First-principles data

K2CdSiS3Te (Cm) | PBEsol (remark: without LO-TO splitting) | highest Γ-point phonon frequency 516 cm-1
tetragonal YPd5Sb (#123) | LDA | near-Fermi-level density of states (DOS, window half-width ≈ 0.2 eV) 0.223 states/eV per atom